| crystal | symmetry | theory | result |
|---|---|---|---|
| Rb2Na3InO4 | Pnnm | r²SCAN | E$_{form}$ -1.53 eV atom⁻¹ |
| ZrPd3Au3 | P63/m | r²SCAN | DOS at E$_{F}$ 0.39 per eV per atom |
| Ir$_{5}$TiMg$_{2}$B$_{2}$ | P4/mbm | r²SCAN | nearest-neighbour bond length d(Ir–B) 2.17 Å; nearest-neighbour bond length d(Ti–Ir) 2.61 Å; nearest-neighbour bond length d(Mg–B) 2.66 Å |
| PdMg$_{11}$Ba | C2/m | r²SCAN | hyperbolic bandwidth 0.00 eV; mean imaginary dielectric constant ε₂ due to interband transitions at wavelengths of 800 to 2500 nm 52 |
| Pd$_{2}$RhMg$_{3}$Y$_{3}$ | P-62m | r²SCAN | absorption cross section per unit volume of a small sphere in water from 400 to 700 nm 23 μm²/μm³; absorption cross section per unit volume of a small sphere in water from 700 to 1350 nm 5.2 μm²/μm³ |
| TlNa$_{4}$Cl$_{5}$ | Immm | r2SCAN+rVV10 | hole effective mass along b 0.24 m_e; hole mass along the a-axis 16 m_e |
| Mo$_{2}$EuFrO$_{8}$ | P-3m1 | r2SCAN+U | 2p-projected electron count per O site in the occupied bands 4.8; centroid of the occupied O 2p PDOS (E$_{VBM}$ = 0) -1.92 eV |
| PuBaS$_{3}$ | Pnma | r2SCAN+rVV10 | Bader partial charge averaged over Ba sites 1.52 e; Bader partial charge averaged over Pu sites 1.96 e; Bader partial charge averaged over S sites -1.16 e |